compound; theory; calculated least direct gap [eV]
alpha-LaB3O6; hybrid DFT (HSE06); 7.40